Simulation summary

| Crystal | Symmetry | Case | Functional | Best power factor with holes, as a mean over directions, by a model fitted to full matrix elements [μW/(cm K²)] |
|---|---|---|---|---|
| SiP | P42/m | carriers: holes | a model fitted to full electron-phonon transport (PBEsol, on bands fitted to HSE06's) | 4.9 |
| 3C-carborundum | - | carriers: holes | a model fitted to full electron-phonon transport (PBEsol, on bands fitted to HSE06's, with spin-orbit coupling) | 110 |
| Ga2Si2As2TeSe | P3m1 | carriers: holes | a model fitted to full electron-phonon transport (PBEsol, on bands fitted to HSE06's, with spin-orbit coupling) | 7.7 |
| wurtzite boron monoarsenide | No. 186 | carriers: holes | a model fitted to full electron-phonon transport (PBEsol, on bands fitted to HSE06's, with spin-orbit coupling) | 100 |
| half-Heusler ZrPtSn | - | carriers: holes | a model fitted to full electron-phonon transport (PBEsol, on bands fitted to HSE06's, with spin-orbit coupling) | 31 |
| half-Heusler ZrCoAs | - | carriers: holes | a model fitted to full electron-phonon transport (PBEsol, on bands fitted to HSE06's, with spin-orbit coupling) | 49 |
| ZnBe<sub>3</sub>Te<sub>4</sub> | No. 121 | carriers: holes | a model fitted to full electron-phonon transport (PBEsol, on bands fitted to HSE06's, with spin-orbit coupling) | 17 |
| Ge<sub>3</sub>Ir<sub>2</sub>S<sub>3</sub> | No. 148 | carriers: holes | a model fitted to full electron-phonon transport (PBEsol, on bands fitted to HSE06's) | 16 |
| chalcopyrite Ga<sub>0.5</sub>Al<sub>0.5</sub>P | - | carriers: holes | a model fitted to full electron-phonon transport (PBEsol, on bands fitted to HSE06's, with spin-orbit coupling) | 27 |
| MoS<sub>2</sub> (moly disulfide) | No. 194 | - | a model fitted to full electron-phonon transport (PBEsol, on bands fitted to HSE06's) | 25 |
| Ag<sub>3</sub>GeF<sub>7</sub> | No. 8 | - | a model fitted to full electron-phonon transport (PBEsol, on bands fitted to HSE06's, with spin-orbit coupling) | 1.0 |
| Rb<sub>3</sub>KAu<sub>3</sub>Br | No. 166 | carriers: holes | a model fitted to full electron-phonon transport (PBEsol, on bands fitted to HSE06's) | 2.9 |